Simulation summary

r2SCAN+rVV10 on rescaled rev-vdW-DF2 geometries predicts that a single Cu_Ir defect on a site 4.6 Å under the stepped (211) surface of Ir (remark: the same calculation in rev-vdW-DF2 missed its lab check on pure metals) has an E_sub (Cu replacing Ir, solid Cu and Ir as references) of 0.53 eV.
r2SCAN+rVV10 gives the polar Pca2₁ phase of ZrO2 with 6.25 cat.% Cr and compensating vacancies on 1.56% of O sites (zero stress, single Zr30Cr2O63 SQS, single domain, axis 1 ∥ long axis, axis 3 ∥ P (fluorite reference)) (remark: not checked against measurements) a C11 of 345 GPa, a C22 of 376 GPa, a C33 of 358 GPa, a C23 of 125 GPa, a C13 of 106 GPa and a C12 of 140 GPa.
harmonic transition-state theory on r2SCAN+rVV10//rev-vdW-DF2 gives the reaction CH3C(CH2)O* → CH3C(CH)O* + H* on Mo(110) (remark: the same calculation in rev-vdW-DF2 missed its lab check on barriers) a log10 k_fwd (s⁻¹) at 200 °C of 9.3, a log10 k_fwd (s⁻¹) at 300 °C of 10.0, a log10 k_fwd (s⁻¹) at 400 °C of 10.5 and a log₁₀(k_−1/s⁻¹), reverse step, per site with θ = 1 for each reacting adsorbate, T = 300 °C of 4.3.
LAK on r2SCAN geometries predicts that an O atom (of a hydroxyl; neighbours Ga at 1.87 Å (which has 4 O), Ga at 2.22 Å (4 O), In at 2.36 Å (6 O); H at 0.987 Å; 0.99 Å from the defect) at interstitial H (charge -1; as a hydroxyl; nearest metals Ga at 2.4 Å, Ga at 2.5 Å, In at 2.7 Å, In at 2.7 Å and Ga at 2.7 Å) in amorphous In-Ga mixed oxide with a molar In-to-Ga ratio of 1:1 (remark: such values missed their lab check; a learned potential made the glass; metals trap two of the electrons, and in HSE06 such forms are almost never as stable as charge +1; includes a lasting rearrangement of the glass) has an oxygen-17 quadrupolar coupling C_Q of -5.23 MHz and an EFG tensor asymmetry of 0.31.
PBE0-D4//rev-vdW-DF2 predicts that Fe(CO)5 (solid) (C2/c molecular crystal with 2 formula units in the primitive unit cell) (remark: the same calculation in rev-vdW-DF2 missed its lab check on differences between like compounds; melting and decomposition are ignored; this method overstates metal-organics' vapor pressures, on average over tenfold) has a base-10 logarithm of the vapor pressure in Pa at -100 °C of -2.4, a base-10 logarithm of the vapor pressure in Pa at -50 °C of 1.4, a base-10 logarithm of the vapor pressure in Pa at 0 °C of 3.8, a base-10 logarithm of the vapor pressure in Pa at 25 °C of 4.7 and a T_sub at a vapor pressure of 1 Torr of 236 K.
r2SCAN predicts that ZB AlN containing 8.33% yttrium (cation basis) (σ = 0, single SQS configuration, Al44Y4N48) (remark: not checked against measurements) has a ΔE vs. wurtzite (B4) of 67.3 meV per formula unit.
r2SCAN with HSE06 band edges gives interstitial Li in cubic carbon [#227] (remark: the carriers may be the host's own; a lower state may be missing; the host's gap may be too narrow) a (+1/0) donor level above the valence band of 4.59 eV and a (+1/0) donor level below the conduction band of 0.71 eV.
r2SCAN gives a Zn atom (bonded to 4 O; 3.61 Å from the defect) at an O vacancy (charge +2; the missing O was bonded to 3 In and 1 Zn; nearest metals In at 2.4 Å, Zn at 2.5 Å, In at 2.6 Å, In at 2.6 Å and In at 3.4 Å) in amorphous 2:1:1 indium-gallium-zinc oxide (remark: such values missed their lab check; a learned potential made the glass) a C_Q (e²qQ/h) of ⁶⁷Zn of 25.2 MHz and an EFG tensor asymmetry of 0.88.
PBE0-D3(BJ) predicts that the gas-phase reaction SeCl2 + H2O → SeCl(OH) + HCl has an absolute value of the TS imaginary frequency of 263 cm-1, a length of the O-H bond being cleaved at the first-order saddle point of 1.114 Å, a length of the Se-Cl bond being cleaved at the first-order saddle point of 2.652 Å, a Cl···H separation in the TS structure for the nascent bond of 1.663 Å and a Se···O separation in the TS structure for the nascent bond of 1.923 Å.
transition-state theory on rev-vdW-DF2//r2SCAN+rVV10 (no better than guessing on published processes) gives the initial uptake of (benzene)(1,3-cyclohexadiene)ruthenium with no inhibitor on amorphous Si3N4 bearing 4.3 NH2 and 4.3 NH nm⁻² compared with amorphous SiO2 bearing 4.1 OH nm⁻² (at 10 Pa precursor) (remark: this method missed its lab check on sticking probabilities; first steps on ideal surfaces, not a film's selectivity; one patch of a glass that a learned potential made; the limits are for a further step that takes 1 s or no time; the slab has a lower form; this approach missed its lab check on selectivity; uptake on Si3N4 may be too low; uptake on SiO2 may be too low) a lower-bound estimate of the decadic logarithm of the uptake-rate ratio of Si3N4 to SiO2 at 150 °C of -19.0, a lower-bound estimate of the decadic logarithm of the uptake-rate ratio of Si3N4 to SiO2 at 250 °C of -18.0, a lower-bound estimate of the decadic logarithm of the uptake-rate ratio of Si3N4 to SiO2 at 350 °C of -16.2, an upper limit of lg(R_Si3N4/R_SiO2) at T = 150 °C of -9.9, an upper limit of lg(R_Si3N4/R_SiO2) at T = 250 °C of -5.3 and an upper limit of lg(R_Si3N4/R_SiO2) at T = 350 °C of -2.1.
LDA on r2SCAN+rVV10 geometries predicts that a shorted capacitor of wurtzite GaN (0001) between Co(0001) electrodes (8 cation planes thick, hcp Co strained to fit the film, abrupt single-domain model) (remark: the same calculation in HSE06 missed its lab check; an electrode reconstructed; in GaN, electron barriers came out too high and hole barriers too low) has a conduction-band offset from the electrode Fermi level (P away from the interface) of 0.64 eV, an electron barrier Φe at the interface with positive bound polarization charge of 1.06 eV, a hole Schottky barrier height with polarization pointing away from the interface of 1.31 eV and a p-type Schottky barrier with polarisation pointing towards the interface of 0.89 eV.
r2SCAN with semicore states gives an O atom (bonded to 4 In at 2.08 to 2.31 Å) (the higher in coupling of 2 such) in amorphous 5:1:3 indium-gallium-zinc oxide (defect-free, melt-quenched sample 3) (remark: such values missed their lab check; a learned potential made the glass) an oxygen-17 quadrupolar coupling C_Q of 3.00 MHz.
ωB97X-D3(BJ) predicts that the CoCl···SiH3Cl product complex formed by gas-phase abstraction from CoCl2 by SiH3 (on the triplet surface) has a sum of atomic spin populations over the first reactant of 1.96.
rev-vdW-DF2//r2SCAN+rVV10 predicts that the removal of one surface atom as PdCl2(g) on Cl/Pd(110) with 4.7 Cl atoms nm⁻² adsorbed on the originally clean surface (surface unit cell of 0.86 nm²) (remark: not checked against measurements; an upper bound; its electronic state is in doubt; r2SCAN+rVV10's magnetism here may be an artefact) has an energy of removal at the most favourable site found, using surface ligands where any are needed of 4.96 eV.
harmonic transition-state theory on rev-vdW-DF2 gives NbBr4(a) → NbBr3(a) + Br(a) on the Si-terminated (10-12) face of NbSi2 (remark: this method missed its lab check on barriers; the surface itself rearranges) a log₁₀(k_−1/s⁻¹), reverse step, per site with θ = 1 for each reacting adsorbate, T = 300 °C of 6.1.
r2SCAN+rVV10 gives the ligand transfer F* + AlCl(CH3)2 → CH3* + AlFCl(CH3), which hands CH3 to a top Sc atom (originally bonded to 5 F) on ScF3(100) surface at its five-coordinated site (surface unit cell of 1.62 nm²) (remark: not checked against measurements; the product has a lower form) an overall reaction energy, separated reactants to separated products of 1.29 eV and an energy of the desorbed gaseous product relative to its adsorbed state of 3.08 eV.
PBEsol on r2SCAN geometries predicts that the intrinsic stacking fault on (111) in a random fcc Au0.917Sn0.083 alloy (without segregation) (remark: the same calculation in r2SCAN missed its lab check) has a stacking fault energy of -14.5 mJ/m².
RPBE gives Ti on Cu's site in CuAl [C2/m] (the 4i Cu site whose nearest neighbor is Al at 2.38 Å, cell with β = 125°) (remark: not checked against measurements) a ΔEf relative to the most stable Ti site (Cu-rich limit set by E_f = 0 for a native defect) of 0.60 eV, a ΔEf relative to the most stable Ti site (Al-rich limit set by E_f = 0 for a native defect) of 0.33 eV and a ΔEf relative to the most stable Ti site (midpoint chemical potentials) of 0.33 eV.
HSE06 gives an O vacancy near the interface of SiO2 on the (0001) and (000-1) faces of 4H-SiC (0.7 Å into the amorphous SiO2 from interface 2, the C face, (000-1), of 4H-SiC against SiO2, at a site bonded to 1 C + 1 Si, Fermi level at the VBM of 4H-SiC, against O2 molecules) (remark: one site in one model; the defect moves or rebonds away from this site; not checked against measurements) a formation energy of the -2 charge state of 10.41 eV.
DD-PBE0 on HSE06 geometries gives interstitial N neighboring interstitial N in monoclinic hafnium oxide [#14] (charge -1, spin 1/2, about Ci symmetry, nucleus: O with 3 Hf at 2.03 to 2.22 Å and 1 N at 2.18 Å, 2.18 Å from the atom with the most spin, mean of 2 alike) a ¹⁷O A_iso of 1.78 MHz, an anisotropic ¹⁷O hyperfine coupling constant b (A∥ = a + 2b) of 0.17 MHz, a ¹⁷O nuclear quadrupole coupling e²Qq/h of 1.87 MHz and a N↑ − N↓ in the atom's Voronoi cell of -0.002 electrons.
r2SCAN+rVV10//rev-vdW-DF2 predicts that the surface reaction Si(CH3)2(OC(CH3)(CHC(CH3)(O)))(ads) → acac(ads) + Si(CH3)2(ads) on Co(0001) (acac: acetylacetonate) (remark: not checked against measurements; its magnetic state may differ from rev-vdW-DF2's) has a ΔE_rxn (species adsorbed separately) of 0.11 eV.
PBE0-D3(BJ) on r2SCAN+rVV10 geometries gives one H2 molecule in densified form of amorphous SiO2 (at the bottleneck of one simulation cell, within a ring of 8 Si and 8 O, centered 1.92 Å from the nearest atom of the unperturbed glass, shortest contact H···O 2.18 Å) (remark: not checked against measurements; the glass is a bond-switching model) a gas permeation barrier, taken as the maximum insertion energy along the easiest path through the glass with respect to the free gas of 0.55 eV and a migration barrier from the lowest-energy site to the highest saddle point on the most favorable path through the glass of 0.70 eV.
PBEsol gives AlN (wurtzite), Sc content 25% of cation sites ((0001) monodomain film, in-plane biaxial strain 0%, a single quasi-random Al36Sc12N48 configuration) (remark: not checked against measurements) a d33,f along the film normal of 10.56 pm/V.
r2SCAN+rVV10 gives a restructured amorphous Si3N4 surface bearing NH2 and NH following uptake of 1.7 HCl per nm² (surface unit cell of 1.16 nm²) (remark: a rebuilt layer, which a real surface needn't reach; from a provisional projection; one patch of a glass that a learned potential made) an ICOHP(Cl-Si), mean for added Cl bonded to 1 Si of -7.37 eV and an ICOBI-derived mean bond order of Cl–Si bonds formed by added Cl having 1 Si in the first coordination shell of 0.83.